Simulation summary

orthorhombic GeLa$_2$Rh (Amm2), neutral B at an interstitial site, 24-atom supercell, elemental reference states
functional: HSE06
remark: doubtful: it includes the strain energy of another functional's geometry
formation energy E$_f$: 0.0 eV

hexagonal La$_6$RhZn$_2$ (P-62m), neutral missing Zn atom, 27-atom supercell, elemental reference states
functional: HSE06
remark: doubtful: it includes the strain energy of another functional's geometry
formation energy E$_f$: 1.1 eV

monoclinic Al$_3$As$_2$GaP$_2$ (Pm), neutral missing Ga atom, 32-atom supercell, elemental reference states
functional: r²SCAN
formation energy E$_f$: 4.7 eV

monoclinic BiMg$_2$Na$_3$O$_6$ (C2/m), neutral Li at an interstitial site, 36-atom supercell, elemental reference states
functional: r²SCAN
formation energy E$_f$: -0.1 eV

Hf$_3$S$_2$SeTe$_3$, neutral Se on the Te site in a sheet, 36-atom supercell, elemental reference states
functional: HSE06
remark: doubtful: it includes the strain energy of another functional's geometry
formation energy E$_f$: -0.8 eV

orthorhombic AuGaSnZr (Pmmm), neutral missing Au atom, 32-atom supercell, elemental reference states
functional: optPBE-vdW
remark: doubtful: it includes the strain energy of another functional's geometry
formation energy E$_f$: 0.8 eV

tetragonal Al$_5$NbNi$_4$ (P4/mmm), neutral missing Nb atom, 40-atom supercell, elemental reference states
functional: PBEsol
formation energy E$_f$: 1.8 eV

tetragonal H$_4$Na$_2$Pd (I4/mmm), neutral O at an interstitial site, 28-atom supercell, elemental reference states
functional: SevenNet-l3i5+D3(BJ) (machine-learned potential)
formation energy E$_f$: -2.0 eV

FeCo2PtNi4 (Pmmm), neutral Ni-on-Co antisite, 32-atom cell, from the pure elements
functional: r²SCAN
formation energy E$_f$: 0.0 eV

tetragonal CoGe$_2$IrLa (I-4m2), neutral interstitial Ge, 25-atom supercell, elemental reference states
functional: PET-OMat-S (machine-learned potential)
formation energy E$_f$: 2.8 eV

Sr4Au3Bi (I4/mmm), neutral Bi-on-Sr antisite, 32-atom cell, from the pure elements
functional: PET-OMat-S (machine-learned potential)
formation energy E$_f$: 1.3 eV

trigonal C$_2$N$_3$Ta$_4$W (P3m1), neutral missing W atom, 40-atom supercell, elemental reference states
functional: PBEsol
formation energy E$_f$: 5.3 eV